Calculated properties

HSE06 on r²SCAN geometries gives AlSb:Mg (F-43m, [Mg] = 1.1×10²¹ cm⁻³, 6.25% of the Al sublattice) (periodic array of neutral dopants, at the undoped r2SCAN+rVV10 lattice, no spin-orbit coupling) (remark: not checked against measurements) a hole Fermi energy Ev − EF of the undoped host at equal hole density in the rigid-band approximation of 0.277 eV and a rigid-band density of states at the Fermi level of the undoped host at the same hole concentration of 6.1e+21 per eV per cm³.
LAK on r²SCAN geometries predicts that Si₃Ge:Ga (P-4m2, [Ga] = 1.9×10²⁰ cm⁻³, 0.521% of Si sites) (ordered alloy, periodic array of neutral dopants, site beside 2 Si and 2 Ge, at the undoped r2SCAN lattice, site symmetry mm2, no spin-orbit coupling) (remark: not checked against measurements; another form is close in energy, and other methods may prefer it) has a hole Fermi energy Ev − EF of the undoped host at equal hole density in the rigid-band approximation of 0.120 eV and a rigid-band density of states at the Fermi level of the undoped host at the same hole concentration of 2.6e+21 per eV per cm³.
LAK on r²SCAN geometries gives Fd-3m diamond containing 5.5×10²¹ cm⁻³ of substitutional B (3.12% of all C sites) (periodic array of neutral dopants, at the undoped r2SCAN lattice, no spin-orbit coupling) (remark: not checked against measurements; the Fermi level is uncertain) a valence band maximum relative to the Fermi level of 0.761 eV and an εc − εF of 5.362 eV.
r2SCAN predicts that InAlP₂:Mg (P-4m2, [Mg] = 6.8×10²⁰ cm⁻³, 6.25% of In sites) (ordered alloy, periodic array of neutral dopants, at the undoped r2SCAN lattice, no spin-orbit coupling) (remark: not checked against measurements) has a hole Fermi energy Ev − EF of the undoped host at equal hole density in the rigid-band approximation of 0.213 eV and a rigid-band density of states at the Fermi level of the undoped host at the same hole concentration of 6.8e+21 per eV per cm³.
LAK on r²SCAN geometries predicts that SiGe:Zn (F-43m, [Zn] = 1.5×10²¹ cm⁻³, 6.25% of the Si sublattice) (ordered alloy, periodic array of neutral dopants, at the undoped r2SCAN lattice, no spin-orbit coupling) (remark: not checked against measurements; the band is ill-defined at some k-points; the Fermi level is uncertain) has a valence band maximum relative to the Fermi level of 0.702 eV and an εc − εF of 1.541 eV.
r2SCAN gives AlAs (F-43m) at a substitutional Cd doping level of 6.8×10²⁰ cm⁻³ (Al-site dopant fraction x = 3.12%) (periodic array of neutral dopants, at the undoped r2SCAN lattice, no spin-orbit coupling) (remark: not checked against measurements) an E_VBM − EF of the pure host at equal hole concentration with a homogeneous compensating background charge of 0.143 eV.
TASK on r²SCAN geometries predicts that ZnSe:Na (F-43m, [Na] = 1.4×10²¹ cm⁻³, 6.25% of the Zn sublattice) (periodic array of neutral dopants, at the undoped r2SCAN lattice, no spin-orbit coupling) (remark: not checked against measurements) has an E_VBM − EF of the pure host at equal hole concentration with a homogeneous compensating background charge of 0.226 eV.
LAK on r²SCAN geometries predicts that ZnSe (F-43m) at a substitutional P doping level of 6.9×10²⁰ cm⁻³ (Se-site dopant fraction x = 3.12%) (periodic array of neutral dopants, at the undoped r2SCAN lattice, no spin-orbit coupling) (remark: not checked against measurements) has an E_VBM − EF of the pure host at equal hole concentration with a homogeneous compensating background charge of 0.140 eV.
TASK on r²SCAN geometries predicts that GaSb (F-43m) with Cd on 3.12% of the Ga sites (5.5×10²⁰ cm⁻³) (periodic array of neutral dopants, at the undoped r2SCAN+rVV10 lattice, no spin-orbit coupling) (remark: not checked against measurements) has an E_VBM − EF of the pure host at equal hole concentration with a homogeneous compensating background charge of 0.272 eV.
r²SCAN on r²SCAN+rVV10 geometries gives 2H-MoTe₂ (space group P63/mmc) with V replacing 4.17% of the Mo atoms (5.4×10²⁰ cm⁻³) (bulk layered crystal, periodic array of neutral dopants, at the undoped r2SCAN+rVV10 lattice, no spin-orbit coupling) (remark: not checked against measurements; the sampled k-points may miss some valleys) a valence band maximum relative to the Fermi level of 0.106 eV and an εc − εF of 0.955 eV.
TASK on r²SCAN geometries gives ZnTe:P (F-43m, [P] = 1.1×10²¹ cm⁻³, 6.25% of the Te sublattice) (periodic array of neutral dopants, at the undoped r2SCAN+rVV10 lattice, no spin-orbit coupling) (remark: not checked against measurements) an E_VBM − EF of the pure host at equal hole concentration with a homogeneous compensating background charge of 0.257 eV.
TASK on r²SCAN geometries gives AlAs (F-43m) at a substitutional Ge doping level of 6.8×10²⁰ cm⁻³ (As-site dopant fraction x = 3.12%) (periodic array of neutral dopants, at the undoped r2SCAN lattice, no spin-orbit coupling) (remark: not checked against measurements) a valence band maximum relative to the Fermi level of 0.109 eV and an εc − εF of 2.387 eV.
r2SCAN gives Ge (Fd-3m) with Cd on 0.781% of the Ge sites (3.4×10²⁰ cm⁻³) (periodic array of neutral dopants, at the undoped r2SCAN lattice, no spin-orbit coupling, conduction band edge taken at L) (remark: not checked against measurements) an E_VBM − EF of the pure host at equal hole concentration with a homogeneous compensating background charge of 0.327 eV.
TASK on r²SCAN geometries gives InSb (F-43m) with Mg on 3.12% of the In sites (4.5×10²⁰ cm⁻³) (periodic array of neutral dopants, at the undoped r2SCAN+rVV10 lattice, no spin-orbit coupling) (remark: not checked against measurements) a hole Fermi energy Ev − EF of the undoped host at equal hole density in the rigid-band approximation of 0.210 eV and a rigid-band density of states at the Fermi level of the undoped host at the same hole concentration of 3.4e+21 per eV per cm³.
LAK on r²SCAN geometries gives ZnSe (F-43m) with P on 1.56% of the Se sites (3.4×10²⁰ cm⁻³) (periodic array of neutral dopants, at the undoped r2SCAN lattice, no spin-orbit coupling) (remark: not checked against measurements) an E_VBM − EF of the pure host at equal hole concentration with a homogeneous compensating background charge of 0.089 eV.
LAK on r²SCAN geometries predicts that BAs (F-43m) with Mg on 6.25% of the B sites (2.3×10²¹ cm⁻³) (periodic array of neutral dopants, at the undoped r2SCAN lattice, no spin-orbit coupling) (remark: not checked against measurements) has an E_VBM − EF of the pure host at equal hole concentration with a homogeneous compensating background charge of 0.587 eV.
r²SCAN on r²SCAN+rVV10 geometries predicts that γ-InSe (R3m) doped with As on 3.12% of the Se sites (5.3×10²⁰ cm⁻³) (bulk layered crystal, periodic array of neutral dopants, site beside 3 In (in its layer's lower half, along z), at the undoped r2SCAN+rVV10 lattice, site symmetry 3m, no spin-orbit coupling) (remark: not checked against measurements; another form is close in energy, and other methods may prefer it) has a valence band maximum relative to the Fermi level of 0.275 eV and an εc − εF of 1.006 eV.
r2SCAN predicts that GaSb:Si (F-43m, [Si] = 1.1×10²¹ cm⁻³, 6.25% of the Sb sublattice) (periodic array of neutral dopants, at the undoped r2SCAN+rVV10 lattice, no spin-orbit coupling) (remark: not checked against measurements) has an E_VBM − EF of the pure host at equal hole concentration with a homogeneous compensating background charge of 0.385 eV.
r2SCAN predicts that AlAs:Be (F-43m, [Be] = 1.4×10²¹ cm⁻³, 6.25% of the Al sublattice) (periodic array of neutral dopants, at the undoped r2SCAN lattice, no spin-orbit coupling) (remark: not checked against measurements) has a valence band maximum relative to the Fermi level of 0.224 eV and an εc − εF of 2.014 eV.
LAK on r²SCAN geometries gives AlP:Be (F-43m, [Be] = 1.5×10²¹ cm⁻³, 6.25% of the Al sublattice) (periodic array of neutral dopants, at the undoped r2SCAN lattice, no spin-orbit coupling) (remark: not checked against measurements) an E_VBM − EF of the pure host at equal hole concentration with a homogeneous compensating background charge of 0.205 eV.
LAK on r²SCAN geometries gives InAlP₂:Mg (P-4m2, [Mg] = 3.4×10²⁰ cm⁻³, 3.12% of In sites) (ordered alloy, periodic array of neutral dopants, at the undoped r2SCAN lattice, no spin-orbit coupling) (remark: not checked against measurements) an E_VBM − EF of the pure host at equal hole concentration with a homogeneous compensating background charge of 0.141 eV.
TASK on r²SCAN geometries gives GaAlAs2 (P-4m2) with Be on 12.5% of the Ga sites (1.4×10²¹ cm⁻³) (ordered alloy, periodic array of neutral dopants, at the undoped r2SCAN lattice, no spin-orbit coupling) (remark: not checked against measurements) a valence band maximum relative to the Fermi level of 0.285 eV and an εc − εF of 2.351 eV.
r2SCAN predicts that ZnSe (F-43m) at a substitutional Li doping level of 6.9×10²⁰ cm⁻³ (Zn-site dopant fraction x = 3.12%) (periodic array of neutral dopants, at the undoped r2SCAN lattice, no spin-orbit coupling) (remark: not checked against measurements) has a valence band maximum relative to the Fermi level of 0.137 eV and an εc − εF of 2.048 eV.
LAK on r²SCAN geometries predicts that GaAlAs₂:Si (P-4m2, [Si] = 6.8×10²⁰ cm⁻³, 3.12% of As sites) (ordered alloy, periodic array of neutral dopants, at the undoped r2SCAN lattice, no spin-orbit coupling) (remark: not checked against measurements) has a valence band maximum relative to the Fermi level of 0.171 eV and an εc − εF of 1.913 eV.
r2SCAN predicts that AlSb (F-43m) with Ge on 6.25% of the Sb sites (1.1×10²¹ cm⁻³) (periodic array of neutral dopants, at the undoped r2SCAN+rVV10 lattice, no spin-orbit coupling) (remark: not checked against measurements) has a hole Fermi energy Ev − EF of the undoped host at equal hole density in the rigid-band approximation of 0.272 eV and a rigid-band density of states at the Fermi level of the undoped host at the same hole concentration of 6.2e+21 per eV per cm³.
HSE06 on r²SCAN geometries gives InAs:Hg (F-43m, [Hg] = 1.1×10²¹ cm⁻³, 6.25% of the In sublattice) (periodic array of neutral dopants, at the undoped r2SCAN+rVV10 lattice, no spin-orbit coupling) (remark: not checked against measurements) a valence band maximum relative to the Fermi level of 0.273 eV and an εc − εF of 0.527 eV.
TASK on r²SCAN geometries gives CdTe (F-43m) at a substitutional Cu doping level of 4.5×10²⁰ cm⁻³ (Cd-site dopant fraction x = 3.12%) (periodic array of neutral dopants, at the undoped r2SCAN+rVV10 lattice, no spin-orbit coupling) (remark: not checked against measurements) an E_VBM − EF of the pure host at equal hole concentration with a homogeneous compensating background charge of 0.127 eV.
r2SCAN predicts that Ge:Mg (Fd-3m, 3.12 at.% substitutional, N_Mg = 1.4×10²¹ cm⁻³) (periodic array of neutral dopants, at the undoped r2SCAN lattice, no spin-orbit coupling, conduction band edge taken at L) (remark: not checked against measurements) has a hole Fermi energy Ev − EF of the undoped host at equal hole density in the rigid-band approximation of 0.729 eV and a rigid-band density of states at the Fermi level of the undoped host at the same hole concentration of 6.9e+21 per eV per cm³.
TASK on r²SCAN+rVV10 geometries gives HfS₂ (P-3m1) with 5.56% of the S sites occupied by N (1.7×10²¹ cm⁻³) (bulk layered crystal, periodic array of neutral dopants, at the undoped r2SCAN+rVV10 lattice, no spin-orbit coupling) (remark: not checked against measurements) a hole Fermi energy Ev − EF of the undoped host at equal hole density in the rigid-band approximation of 0.255 eV and a rigid-band density of states at the Fermi level of the undoped host at the same hole concentration of 1e+22 per eV per cm³.
TASK on r²SCAN geometries predicts that GaSb (F-43m) at a substitutional C doping level of 5.5×10²⁰ cm⁻³ (Sb-site dopant fraction x = 3.12%) (periodic array of neutral dopants, at the undoped r2SCAN+rVV10 lattice, no spin-orbit coupling) (remark: not checked against measurements) has an E_VBM − EF of the pure host at equal hole concentration with a homogeneous compensating background charge of 0.272 eV.
HSE06 on r²SCAN geometries predicts that GaSb:Be (F-43m, [Be] = 1.1×10²¹ cm⁻³, 6.25% of the Ga sublattice) (periodic array of neutral dopants, at the undoped r2SCAN+rVV10 lattice, no spin-orbit coupling) (remark: not checked against measurements) has a hole Fermi energy Ev − EF of the undoped host at equal hole density in the rigid-band approximation of 0.386 eV and a rigid-band density of states at the Fermi level of the undoped host at the same hole concentration of 4.7e+21 per eV per cm³.
LAK on r²SCAN geometries gives BAs:Ge (F-43m, [Ge] = 1.1×10²¹ cm⁻³, 3.12% of the As sublattice) (periodic array of neutral dopants, at the undoped r2SCAN lattice, no spin-orbit coupling) (remark: not checked against measurements) a hole Fermi energy Ev − EF of the undoped host at equal hole density in the rigid-band approximation of 0.386 eV and a rigid-band density of states at the Fermi level of the undoped host at the same hole concentration of 4.8e+21 per eV per cm³.